HSE06 on r2SCAN geometries gives a Zn atom (bonded to 3 O; 3.35 Å from the defect) at an O vacancy holding one H (charge -1; as H on metal; the missing O was bonded to 1 In, 1 Ga and 1 Zn; nearest metals Zn at 1.5 Å, Ga at 1.9 Å, In at 2.2 Å, Zn at 2.7 Å and In at 3.1 Å) in low-density amorphous InGaZnO$_{4}$ (5.24 g/cm³) (remark: such values missed their lab check; a learned potential made the glass; metals trap two of the electrons, and in HSE06 such forms are almost never as stable as charge +1) an electric quadrupole interaction constant C_Q(⁶⁷Zn) of 47.1 MHz.